Simulation summary

With DFT (PBEsol), we obtain for a neutral N interstitial in LaAuAl3 in I4mm (25-atom cell, from the pure elements) a ΔEf of -0.88 eV.
With DFT (PBE), we obtain for a neutral O vacancy (next to 1 Si) in Zn4GeSiO8 in I-4 (42-atom cell, from the pure elements) a ΔEf of 4.88 eV.
With optB88-vdW, we obtain for a neutral tungsten self-interstitial in ordered WS1.5Te0.5 in P3m1, no. 156 (relative to the pure elements, supercell of 24 atoms) (remark: doubtful: it includes the strain energy of another functional's geometry) a ΔEf of 5.01 eV.
With WC, we obtain for a neutral barium vacancy in BaTiO3 in Pm, no. 6 (biaxially strained by -1% in the (001) plane, supercell of 30 atoms, pure-element chemical potentials) (remark: doubtful: it includes the strain energy of another functional's geometry) a ΔEf of 9.47 eV.
Calculations on neutral hydrogen at an interstitial site in Ga3AlGeO8 in Cm, no. 8 (relative to the pure elements, supercell of 26 atoms) with DFT (PBEsol) yield a ΔEf of 1.50 eV.
Calculations on neutral tin on the selenium site (next to 1 Pt and 2 Sn) in a sheet of Sn2ZrPtS4Se4 (relative to the pure elements, supercell of 36 atoms) with r2SCAN meta-GGA yield a ΔEf of 1.34 eV.
With r2SCAN meta-GGA, we obtain for a neutral indium vacancy (site 5 of 6) in In6As5Sb in Pm, no. 6 (relative to the pure elements, supercell of 24 atoms) (remark: doubtful) a ΔEf of 3.72 eV.
With SevenNet-l3i5 (machine-learned potential), we obtain for a neutral Cu interstitial in wurtzite MgO in P63mc (48-atom cell, O-rich) a ΔEf of 3.47 eV.